Formula; Symmetry; System; Method; Remark; Result
OsSi; Pm-3m; free-standing 0.83 nm thick (110) film, 4 atomic layers, 300 K, current along [1-10]; PBEsol + non-self-consistent spin-orbit coupling on rescaled r²SCAN geometries; not checked against measurements; "ballistic conductance per width (Fermi level shifted by -0.2 eV) 5.97 G₀/nm; ballistic conductance per width (Fermi level shifted by -0.1 eV) 6.12 G₀/nm; ballistic conductance per width (Fermi level shifted by +0.1 eV) 5.24 G₀/nm; ballistic conductance per width (Fermi level shifted by +0.2 eV) 4.46 G₀/nm"
OsAl; Pm-3m; free-standing 2.33 nm thick (110) film, 11 atomic layers, 300 K, current along [001]; PBEsol + non-self-consistent spin-orbit coupling on rescaled r²SCAN geometries; not checked against measurements; "ballistic conductance per width 32.3 G₀/nm; ballistic conductance per cross-sectional area 1.08 ×10¹⁵ S/m²; ratio to the bulk's ballistic conductance per area 0.888; ratio to the bulk's conductivity (at the same constant relaxation time) 0.688"
TiSi2; Fddd; free-standing 0.87 nm thick (111) film, with a the shortest axis and c the longest, 14 atomic layers, both faces Si-terminated and cut 0.28 Å above the next Si layer, with 4.4 O atoms/nm² adsorbed in an ordered layer on the top face, 300 K, current along [1-10]; r2SCAN meta-GGA; "not checked against measurements; partly reconstructed from the ideal cut"; "ballistic conductance per width (Fermi level shifted by -0.2 eV) 4.86 G₀/nm; ballistic conductance per width (Fermi level shifted by -0.1 eV) 5.08 G₀/nm; ballistic conductance per width (Fermi level shifted by +0.1 eV) 3.39 G₀/nm; ballistic conductance per width (Fermi level shifted by +0.2 eV) 3.57 G₀/nm"
HfN; Fm-3m; free-standing 2.25 nm thick (100) film, 10 atomic layers, 300 K, current along [001]; RPBE on rescaled r²SCAN geometries; not checked against measurements; "ballistic conductance per width (Fermi level shifted by -0.2 eV) 26.3 G₀/nm; ballistic conductance per width (Fermi level shifted by -0.1 eV) 26.4 G₀/nm; ballistic conductance per width (Fermi level shifted by +0.1 eV) 27.9 G₀/nm; ballistic conductance per width (Fermi level shifted by +0.2 eV) 27.7 G₀/nm"